Computed values

PBEsol predicts that BaAlSnH in #156 (remark: doubtful: two programs disagree under PBEsol) has a hole mass (harmonic mean over directions) of 0.417 m_e.

PBEsol predicts that Sr₃Sc₂O₆ in #139 ((001) biaxial strain, ε∥ = +2.4%, ε⊥ = 0) has a calculated band gap of 2.64 eV.